Formula; System; Theory; Remark; A_iso(¹⁷⁷Hf) [MHz]; ¹⁷⁷Hf anisotropic hyperfine parameter b (A∥ = a + 2b) [MHz]
monoclinic hafnia; complex formed by Sn incorporated on the Hf sublattice and W incorporated on the Hf sublattice, charge +1, spin 1/2, about C1 symmetry, nucleus: Hf with 7 O at 2.04 to 2.29 Å, 3.42 Å from the atom with the most spin; r2SCAN on HSE06 geometries; "hardly checked against measurements for such a metal; the isotropic part lacks core polarization"; 5.14; 0.54